First-principles data

crystal & space group & functional & remark & formation energy [eV/atom] \\
\hline
Nb3Zr2N5 & R-3m & PBEsol & doubtful: it includes the strain energy of another functional's geometry & -1.73 \\
Cu3Au-type Ni$_3$Pt & - & PBE & doubtful: it includes the strain energy of another functional's geometry & -0.05 \\
monoclinic Mn$_2$SnMoO$_7$ & Cm & LDA & - & -1.79 \\
tetragonal ordered Mg$_{0.2}$Zn$_{0.8}$O & I-4 & PBEsol & - & -1.73 \\
hexagonal MoSSe & P-6m2 & rVV10 & doubtful: it includes the strain energy of another functional's geometry & -0.75 \\
tetragonal ordered Sn$_{0.2}$Si$_{0.3}$Ge$_{0.5}$ & I-4m2 & RPBE & doubtful: it includes the strain energy of another functional's geometry & 0.10 \\
tetragonal Hf$_2$ZrNbS$_8$ & P-4m2 & PBE & - & -1.18 \\
orthorhombic NbWO$_4$ & Pmn2$_1$ & PBE & - & -2.19 \\